| Compound | Case | Method | Remark | Quadrupole coupling C_Q of ¹⁷O [MHz] |
|---|---|---|---|---|
| amorphous In-Ga-Zn oxide (In:Ga:Zn = 4:2:3) | O atom (bonded to 1 In and 2 Ga; 3.83 Å from the defect) at an O vacancy holding two H (charge +2; as one H on metal and a hydroxyl; the missing O was bonded to 3 In and 1 Zn; nearest metals In at 2.0 Å, Zn at 2.1 Å, In at 2.3 Å, In at 2.7 Å and Ga at 3.1 Å) | LAK on r²SCAN geometries | such values missed their lab check; a learned potential made the glass; the sign means little, as η is near 1 | -4.21 |
| a-InGaZnO (In:Ga:Zn = 2:1:1) | O atom (bonded to 3 In and 1 Ga; 3.49 Å from the defect) at an O vacancy (charge 0; the missing O was bonded to 2 In and 1 Ga; nearest metals Ga at 1.6 Å, In at 1.7 Å, In at 2.2 Å, Zn at 3.8 Å and In at 3.9 Å) | HSE06 on r²SCAN geometries | such values missed their lab check; a learned potential made the glass | 2.87 |
| indium gallium oxide (amorphous, 1 In per 5 Ga) | O atom (bonded to 1 In and 2 Ga; to 2 In and 2 Ga without the defect; 2.01 Å from the defect) at interstitial H (charge -1; as a hydroxyl; nearest metals Ga at 2.5 Å, In at 2.5 Å, Ga at 2.5 Å, Ga at 2.8 Å and In at 2.9 Å) | LAK on r²SCAN geometries | such values missed their lab check; a learned potential made the glass; metals trap two of the electrons, and in HSE06 such forms are almost never as stable as charge +1 | 4.76 |
| am-InGaZnO4 | O atom (bonded to 2 In and 1 Ga; 3.54 Å from the defect) at an O vacancy holding one H (charge +1; as H on metal; the missing O was bonded to 2 In and 1 Zn; nearest metals In at 2.0 Å, In at 2.2 Å, Zn at 2.6 Å, Ga at 3.4 Å and Ga at 3.6 Å) | HSE06 on r²SCAN geometries | such values missed their lab check; a learned potential made the glass; includes a lasting rearrangement of the glass | 5.89 |